Calculated properties

* low-density amorphous InGaZnO4 (5.53 g/cm³), O atom (bonded to 1 In, 1 Ga and 1 Zn; 2.67 Å from the defect) at an O vacancy (charge +2; the missing O was bonded to 1 In and 2 Ga; nearest metals In at 2.1 Å, Ga at 2.6 Å, Ga at 2.6 Å, In at 3.3 Å and Zn at 3.4 Å): LAK on r²SCAN geometries (remark: such values missed their lab check; a learned potential made the glass) quadrupole coupling C_Q of ¹⁷O 4.77 MHz